When a ScPt (110)/SnO₂ (100) junction is calculated with r²SCAN+rVV10 (remark: this method failed a lab check: work of separation), the work of separation is 3.45 J/m².

We ran r²SCAN+rVV10 with HSE06 band edges on a CaF₂ (110)/YTaO₄ (001) stack and found that its valence offset (film less substrate) is -2.09 eV and its conduction offset (film less substrate) is 1.77 eV.